DFT results

CuAu-ordered Ga2PAs (#115), (001)-plane biaxial strain: +2.25%, cell clamped out of plane by PBE+D3 => calculated electronic band gap 0.5 eV [measured: unstrained GaP0.5As0.5 (alloy, F-43m): band gap = 2.05 eV]
Ga2AlNAs2 (#119) by DFT-PBEsol => Voigt–Reuss–Hill shear modulus 46.13 GPa, E_Hill 118.3 GPa, elastic modulus C11 162.6 GPa, elastic modulus C12 44.44 GPa, elastic modulus C13 67.29 GPa, elastic modulus C33 132.1 GPa